DFT results

## the reaction (MeCp)* + O* → cyclo[C(CH2)CHCHCHCH]* + OH* on Ru(0001)
optB88-vdW//rev-vdW-DF2 results
remark: not checked against measurements
reaction energy (each species adsorbed separately): 0.17 eV

## dissociation of adsorbed cyclo[CH2CH2CH2CHCH] into cyclo[CH2CH2CHCHCH]* and H* on Mo(321)
rev-vdW-DF2 results
remark: not checked against measurements
reaction energy (each species adsorbed separately): -0.59 eV

## loss of one F atom from adsorbed CF2 to the Rh(111) surface, leaving CF* and F*
r²SCAN+rVV10//rev-vdW-DF2 results
remark: not checked against measurements; the slab's lower magnetic state isn't used
reaction energy (each species adsorbed separately): -0.83 eV

## Cl/Si(100)-(2×1) at one Cl per dimer atom, reaction Cl* + MoO2Cl2 → MoO2Cl3* (bound by one of its O in the place of that Cl), 1.18 nm² of surface per supercell
rev-vdW-DF2//r²SCAN+rVV10 results
remark: not checked against measurements
reaction energy (from the separated reactants to the adsorbed products): -0.28 eV

## clean GaN (10-10) facet, reaction Ga(CH3)3(g) → Ga(CH3)2* + CH3* (dissociative adsorption; Ga(CH3)2 goes to the N atom and CH3 to the Al atom) at two bonded surface atoms (bare Al and bare N), slab model with a 1.32 nm² lateral cell
HSE06-D3(BJ)//r²SCAN+rVV10 results
remark: not checked against measurements
reaction energy (from the separated reactants to the product): -2.69 eV

## loss of one F atom from adsorbed CF3C(O)CC(O)CF2O to the Cu(111) surface, leaving CF3C(O)CC(O)CFO* and F*
r²SCAN+rVV10//rev-vdW-DF2 results
remark: not checked against measurements
reaction energy (each species adsorbed separately): -0.44 eV

## pristine W(110), reaction MoOF4 → MoF4* + O* at a full inhibitor layer of acetic acid (bound by AcOH → C2H3O2* + ½ H2; 7.4 per nm²), 1.48 nm² of surface per supercell
optB88-vdW//r²SCAN+rVV10 results
remark: not checked against measurements; the inhibitors move aside, over an unknown barrier
reaction energy (from the separated reactants to the adsorbed products): -0.80 eV

## otherwise Cl-covered Si(001)-2×1, reaction SiCl2(g) → SiCl2* (addition to dangling bonds; the Si atom bridges the two sites) at the two atoms of one dimer (bare Ge and bare Ge), 2.36 nm² cell
rev-vdW-DF2//r²SCAN+rVV10 results
remark: not checked against measurements
reaction energy (from the separated reactants to the product): -1.71 eV